{"formula": "CsZnCrTe3", "sg": "P21/m", "xc": "r²SCAN+rVV10", "mean electron effective mass [electron masses]": 0.61}
{"formula": "Cs2Rb2V2O7", "sg": "C2/m", "xc": "DFT-r2SCAN", "mean electron effective mass [electron masses]": 5.00}
{"formula": "Sr5Bi3N", "sg": "I4/mcm", "xc": "r²SCAN+rVV10", "mean electron effective mass [electron masses]": 0.61}
{"formula": "BaMg2FeH8", "sg": "P-3m1", "xc": "DFT-r2SCAN", "mean electron effective mass [electron masses]": 0.79}
{"formula": "bismuth diselenide", "sg": "C2/m", "xc": "r²SCAN+rVV10", "mean electron effective mass [electron masses]": 0.21}
{"formula": "Ca2AlVO6", "sg": "P21/c", "xc": "DFT-r2SCAN", "mean electron effective mass [electron masses]": 1.80}
{"formula": "C14H14CuN2O6", "sg": "P-1", "xc": "r²SCAN+rVV10", "mean electron effective mass [electron masses]": 14.00}
{"formula": "Rb2OSeCl4", "sg": "Cmcm", "xc": "r²SCAN+rVV10", "mean electron effective mass [electron masses]": 1.60}
{"formula": "Rb2PoSe4", "sg": "C2/m", "xc": "r²SCAN+rVV10", "mean electron effective mass [electron masses]": 0.51}
{"formula": "LiNiPtO4", "sg": "Imma", "xc": "r²SCAN+U", "mean electron effective mass [electron masses]": 1.60}
{"formula": "Ba(IO3)2", "sg": "C2/c", "xc": "DFT-r2SCAN", "mean electron effective mass [electron masses]": 1.00}
{"formula": "6H-Ba3CeRu2O9", "xc": "DFT-r2SCAN", "mean electron effective mass [electron masses]": 7.80}
{"formula": "K3Ag(SO4)2", "sg": "P-3m1", "xc": "DFT-r2SCAN", "mean electron effective mass [electron masses]": 0.64}
{"formula": "CsAs2Se3", "sg": "Pnma", "xc": "r²SCAN+rVV10", "mean electron effective mass [electron masses]": 0.58}
{"formula": "AuAl5S8", "sg": "F-43m", "xc": "DFT-r2SCAN", "mean electron effective mass [electron masses]": 0.28}
{"formula": "barium gadolinium tantalum oxide", "sg": "Fm-3m", "xc": "DFT-r2SCAN", "mean electron effective mass [electron masses]": 0.62}